Computed values

Q: What does r2SCAN meta-GGA give for Ba2UO2(PO4)2 (P-1) (remark: without LO-TO splitting)?
A: The highest Γ-point phonon frequency is 1136 cm-1.